DFT results

According to r²SCAN+rVV10, non-crystalline (SiO2)0.684(La2O3)0.23(Al2O3)0.086 (remark: a learned potential made the glass) has a volumetric mass density of 4.11 g/cm³.
At the r²SCAN+rVV10 level, non-crystalline As50Te50 (at.%) (remark: a learned potential made the glass; this method failed its lab check; its conductivities tend to be low) shows a κAF(100 K) of 0.127 W/(m K), a κAF(150 K) of 0.131 W/(m K), a κAF(200 K) of 0.133 W/(m K), a κAF(250 K) of 0.134 W/(m K), a κAF(400 K) of 0.135 W/(m K) and a κAF(500 K) of 0.136 W/(m K).
According to r²SCAN+rVV10, non-crystalline Ga24Ge34Se42 (remark: a learned potential made the glass) has a volumetric mass density of 4.94 g/cm³.
At the r²SCAN+rVV10 level, non-crystalline (GeO2)0.68(TiO2)0.32 (remark: a learned potential made the glass) shows a harmonic heat capacity at 500 K of 0.665 kJ/(kg K) and a harmonic heat capacity at 600 K of 0.693 kJ/(kg K).
At the r2SCAN meta-GGA level, non-crystalline Zr50Ta10B5N35 (remark: a learned potential made the glass; some cells are partly ordered) shows a Kubo-Greenwood dc resistivity at T = 300 K of 288 μΩ·cm.
According to HSE06 hybrid DFT, the N_{i} defect in non-crystalline Hf18.18Si18.18N18.18O45.45 (at.%) (mean over sites) (remark: this method missed its lab check in oxides; a learned potential made the glass; only 2 of 6 sites gave a value) has a vertical level position in the gap measured from EV, charge change -2 to -1 of 0.26 eV and a vertical charge transition level below the CBM, charge -2 to -1 of 3.98 eV.
At the r²SCAN+rVV10 level, amorphous Si64Mg36 oxide (remark: a learned potential made the glass) shows a harmonic heat capacity at 500 K of 1.01 kJ/(kg K) and a harmonic heat capacity at 600 K of 1.06 kJ/(kg K).
According to r²SCAN with HSE06's shift, non-crystalline (ZnO)0.511(SnO2)0.402(Ga2O3)0.087 (remark: a learned potential made the glass) has a refractive index n at λ = 633 nm of 2.043.